Calculated properties

Task: estimate the r2SCAN+rVV10 result for I-42d CuGaSe2(101) on F-43m InP(110).
Answer: work of interfacial separation 0.885 J/m², closest atomic contact across the interface 2.16 angstrom and dipole-induced potential shift at the interface 0.0848 eV

Q: What does r2SCAN+rVV10 give for tetragonal BaO2(001) with a monoclinic BiVO4(010) overlayer?
A: The work of interfacial separation is 0.640 J/m², the closest atomic contact across the interface is 2.75 angstrom and the dipole-induced potential shift at the interface is 0.576 eV.

Task: estimate the r2SCAN+rVV10 result for cubic Sc3InN(111) with a hexagonal Co(0001) overlayer.
Answer: work of interfacial separation 3.94 J/m², closest atomic contact across the interface 2.47 angstrom and work function difference (film minus the substrate) 1.24 eV

Task: estimate the r2SCAN+rVV10 result for NiAl(110) in contact with C-terminated W2C(110).
Answer: work of separation (WoS) 2.83 J/m², Wad (capped at 2γ_metal) 2.83 J/m², Young contact angle θY 65.3 ° and interface distance d_int 1.63 angstrom

Task: estimate the r2SCAN+rVV10 result for cubic TaN(100) with a hexagonal HfB2(0001) overlayer.
Answer: work of interfacial separation 4.61 J/m², closest atomic contact across the interface 2.12 angstrom and work function difference (film minus the substrate) 1.71 eV

Task: estimate the r2SCAN+rVV10 result for rhombohedral Al2O3(0001) with a cubic RuTe2(111) overlayer.
Answer: work of interfacial separation 0.583 J/m², closest atomic contact across the interface 2.79 angstrom and dipole-induced potential shift at the interface -1.06 eV

Q: What does r2SCAN+rVV10 give for P63/mmc MoSe2(0001) on C2/m AlNbO4(001)?
A: The work of interfacial separation is 0.387 J/m², the closest atomic contact across the interface is 3.21 angstrom and the dipole-induced potential shift at the interface is -0.0536 eV.

Task: estimate the r2SCAN+rVV10 result for tetragonal ZnF2(100) with a tetragonal NiF2(100) overlayer.
Answer: work of interfacial separation 1.84 J/m², closest atomic contact across the interface 1.98 angstrom and dipole-induced potential shift at the interface 0.217 eV

Q: What does r2SCAN+rVV10 give for tetragonal ZrO2(101) with a rhombohedral GeSb2Te4(0001) overlayer?
A: The work of interfacial separation is 0.328 J/m², the closest atomic contact across the interface is 3.22 angstrom and the dipole-induced potential shift at the interface is -0.196 eV.

Task: estimate the r2SCAN+rVV10 result for cubic GaSb(110) with a monoclinic Zn2V2O7(021) overlayer.
Answer: work of interfacial separation 0.804 J/m², closest atomic contact across the interface 1.92 angstrom and dipole-induced potential shift at the interface 1.14 eV

Task: estimate the r2SCAN+rVV10 result for cubic ScAl3(110) with a tetragonal Gd2BiO2(101) overlayer.
Answer: work of interfacial separation 1.41 J/m², closest atomic contact across the interface 1.87 angstrom and work function difference (film minus the substrate) 0.462 eV

Task: estimate the r2SCAN+rVV10 result for orthorhombic Ag2GeS3(100) with a monoclinic GdTaO4(11-1) overlayer.
Answer: work of interfacial separation 0.367 J/m², closest atomic contact across the interface 2.44 angstrom and dipole-induced potential shift at the interface -0.0159 eV

Task: estimate the r2SCAN+rVV10 result for Pmn21 Cu2ZnSiS4(010) on R-3m CdCN2(11-20).
Answer: work of interfacial separation 0.522 J/m², closest atomic contact across the interface 2.02 angstrom and dipole-induced potential shift at the interface 0.977 eV

Q: What does r2SCAN+rVV10 give for F-43m SiGe(110) on Pnnm RuP2(010)?
A: The work of interfacial separation is 1.83 J/m², the closest atomic contact across the interface is 2.24 angstrom and the dipole-induced potential shift at the interface is -0.640 eV.

Task: estimate the r2SCAN+rVV10 result for tetragonal ZnAl2Se4(100) with an orthorhombic Bi2TeO6(010) overlayer.
Answer: work of interfacial separation 1.80 J/m², closest atomic contact across the interface 1.78 angstrom and dipole-induced potential shift at the interface -0.00346 eV

Task: estimate the r2SCAN+rVV10 result for Al(001) on CaF2(110) (fluorite structure) (remark: this method failed a lab check: a work of adhesion's change between two substrates).
Answer: work of separation (WoS) 0.460 J/m², Wad (capped at 2γ_metal) 0.463 J/m² and Young contact angle θY 128 °

Task: estimate the r2SCAN+rVV10 result for rhombohedral GeSb2Te4(0001) with a monoclinic LuNbO4(010) overlayer.
Answer: work of interfacial separation 0.318 J/m², closest atomic contact across the interface 3.22 angstrom and dipole-induced potential shift at the interface 0.211 eV

Q: What does r2SCAN+rVV10 give for P63/mmc LiO(11-20) on F-43m CdSe(110)?
A: The work of interfacial separation is 0.605 J/m², the closest atomic contact across the interface is 2.30 angstrom and the dipole-induced potential shift at the interface is -1.20 eV.

Q: What does r2SCAN+rVV10 give for cubic Cu(111) with a hexagonal SrPd5(0001) overlayer, lattice match 3?
A: The work of interfacial separation is 3.36 J/m², the closest atomic contact across the interface is 2.41 angstrom and the work function difference (film minus the substrate) is 0.155 eV.

Task: estimate the r2SCAN+rVV10 result for orthorhombic LaYO3(001) with an orthorhombic RbO(001) overlayer, lattice match 2.
Answer: work of interfacial separation 0.250 J/m², closest atomic contact across the interface 3.00 angstrom and dipole-induced potential shift at the interface -0.515 eV

Q: What does r2SCAN+rVV10 give for cubic SrS(100) with a tetragonal BaSe3(100) overlayer?
A: The work of interfacial separation is 0.398 J/m², the closest atomic contact across the interface is 3.02 angstrom and the dipole-induced potential shift at the interface is 0.860 eV.

Q: What does r2SCAN+rVV10 give for monoclinic Gd3BiO3(001) with a cubic CdF2(111) overlayer?
A: The work of interfacial separation is 1.28 J/m², the closest atomic contact across the interface is 2.21 angstrom and the dipole-induced potential shift at the interface is 2.19 eV.

Task: estimate the r2SCAN+rVV10 result for Fm-3m Pt(100) on Pm-3m LaB6(111), fit 2.
Answer: work of interfacial separation 3.43 J/m², closest atomic contact across the interface 2.06 angstrom and work function difference (film minus the substrate) 1.92 eV

Task: estimate the r2SCAN+rVV10 result for P4/nmm PrSF(001) on P4/nmm LaSF(001), fit 2.
Answer: work of interfacial separation 0.312 J/m², closest atomic contact across the interface 3.23 angstrom and dipole-induced potential shift at the interface 0.109 eV